Crystal & Space group & Case & Functional & Remark & Result & measured \\
\hline
monoclinic hafnia(100) slab & - & 10.0 Å thin film & HSE06 & - & electron affinity χ 3.01 eV & HfO2 (phase not stated): electron affinity = 2.7 eV \\
NiRhLaSi$_2$(100) slab & P4/nmm, #129 & 8.2 Å thin film & WC & - & work function 3.72 eV & - \\
barium metavanadate & C222, #21 & P at the O position (site 1 of 5), sublattice concentration 1/18 & PBEsol & - & total spin moment m$_s$ of the cell 1 μ_B; maximum atom-resolved spin moment 0.415 μ_B & - \\
In7PAs4Sb2 & R3m & neutral In vacancy (site 1 of 7), 42-atom cell & PBEsol & doubtful: it relaxed to a cell whose proportions differ from the given one's by over 8% & theoretical gap between the highest occupied and lowest unoccupied levels 0.000 eV & - \\
H2PbAlO2F3 & P-1 & (010) surface, 11.6 Å film & BEEF-vdW & - & ionization potential 7.12 eV & - \\
hafnium dodecaboride(001) slab & Fm-3m, #225 & 7.3 Å thin film & r2SCAN+rVV10 & doubtful & work function 5.54 eV & - \\
W$_2$Ta$_3$TiN$_6$ & P3m1, #156 & - & v2-sregTM & - & N(E) within ~0.4 eV of E$_F$ 0.361 states/eV per atom; spin polarisation in the vicinity of the Fermi level -6.91 %; maximum atom-resolved spin moment 0.194 μ_B & - \\
tetragonal SiS2 & I-42d & Re substituting for Si, 1 in 8 & LAK & - & strong-absorption onset (α = 10 μm⁻¹) 3.050 eV; 589 nm reflectivity 16.50 %; refractive index at a wavelength of 589 nm 2.365; imaginary refractive index (589 nm) 0.079; refractive index at a wavelength of 193 nm 2.644; imaginary refractive index (193 nm) 1.399 & - \\
Sn$_4$Zn$_2$Sr$_3$ & - & (110) slab, roughly 9 angstroms thick, using the ordered phase's crystallographic axes, outermost tin atoms replaced by silicon & r²SCAN & - & theoretical VBM–CBM gap 0.00 eV & - \\
CdZnPbGeAs4 & I-4 & - & PET-OMAD-S (machine-learned potential) & - & C44 30.87 GPa; frequency of the highest optical mode at Γ in the computed cell 242.0 cm-1; excess enthalpy over a mechanical mixture of I-4 CdZnGe$_2$As$_4$ and I-4 CdZnPb$_2$As$_4$ 14.33 meV/atom; ν$_{VRH}$ 0.310; longitudinal wave speed c$_L$ in a polycrystal 3.772 km/s; v$_t$ (polycrystal) 1.979 km/s & - \\
ZrPd4Zn5 & P4/mmm & (110) surface, 6.5 Å film & r2SCAN+SOC & doubtful: it includes the strain energy of another functional's geometry & specific surface energy 1.37 J/m2 & - \\
NaCdSb & P4/nmm & neutral Cd-on-Sb antisite, 24-atom cell & r2SCAN+D3(BJ) & - & theoretical gap between the highest occupied and lowest unoccupied levels 0.000 eV & - \\
CoFe$_5$ & P-1, #2 & - & PBEsol & doubtful: it relaxed to a cell whose proportions differ from the given one's by over 8% & volume 11.0 Å³/atom & - \\
NiIrCaP$_2$(100) slab & I-4m2, #119 & 7.9 Å thin film & HSE06 & - & theoretical VBM–CBM gap 0.00 eV & - \\
Mo$_7$Ti & P4/mmm, #123 & neutral Mo vacancy (site 4 of 4), periodic cell with 32 atoms & r2SCAN+D3(BJ)-ATM & - & N(E) within ~0.4 eV of E$_F$ 0.646 states/eV per atom & - \\
K2LiBO3 & C2 & - & r²SCAN & - & unit cell dimension a 8.710 angstrom; b-axis lattice constant 6.073 angstrom; c lattice constant 7.314 angstrom & - \\